With r2SCAN meta-GGA, we obtain for substitutional Cl on the Se site (ClSe) (site 2 of 3) in Ba6SSe5 [C2/m, #12] (1 in 20) a lattice constant a of 8.077 Å, a lattice constant b of 14.00 Å, a lattice constant c of 8.085 Å, a mean distance from the doped site to its 6 nearest neighbours of 3.386 Å and a change in volume per atom of -0.523 %. Calculations on the SrPd2Al(10-10) surface [R-3m, #166] (10.0 Å film) with HSE06 hybrid DFT (remark: doubtful: it includes the strain energy of another functional's geometry) yield a surface energy of 1.12 J/m².